Calculated properties

DFT-PBEsol run on Ta_n (n = 3) on bare rutile-phase TiO₂(110), lowest-energy structure found, unreacted with the surface (remark: the same calculation in r2SCAN+rVV10 missed its lab check; rests on an intact structure that is metastable against reacting with the surface; depends on the slab's thickness) finished: energy per atom relative to the bulk metal = 2.00 eV, binding energy per atom against free atoms (positive if bound) = 6.93 eV
RPBE at r²SCAN's lattice run on ZnO, vacancy-Al pair (V_Zn–Al_Zn), charge state -1, C1 symmetry (remark: the defect has a further local mode, which wasn't calculated) finished: mean distance from Al to 3 O neighbours (for the defect's Al) = 1.777 Å
r²SCAN ΔSCF on r²SCAN+rVV10 geometries run on pristine (001) facet of m-HfO₂, F atom (bonded to 2 Hf of the surface; F-surface Hf 2.08 to 2.16 Å) of reacted hexafluorobutadiene (split into C4F4 (on Hf and O) and 2 × F (on Hf)), at a coverage of 0.95/nm² (remark: its lab check passed, but had no case like this; the surface is metastable, as it has a lower form; other products may be lower) finished: core-level F 1s binding energy (from the vacuum level of the adsorbate-free surface, calibrated to one measured line) = 690.24 eV
DFT-r2SCAN run on C₃≡Si• centre near the nitrided SiO₂/4H-SiC interfaces on the polar faces, 0.7 Å into the 4H-SiC from interface 1, the Si face, (0001), of 4H-SiC against nitrided SiO2, total charge -1, reaction: Si-H + H in a bond of the channel → bare Si + H2 (remark: one path at one site in one model; only one step of a longer route, starting from an intermediate; the same calculation in HSE06 missed its lab check) finished: energy of the initial state relative to the neutral dangling bond alone, H2 in the gas and an electron at the conduction edge of 4H-SiC = -0.62 eV, energy of the transition state relative to the neutral dangling bond alone, H2 in the gas and an electron at the conduction edge of 4H-SiC = 0.87 eV, energy of the final state relative to the neutral dangling bond alone, H2 in the gas and an electron at the conduction edge of 4H-SiC = 0.09 eV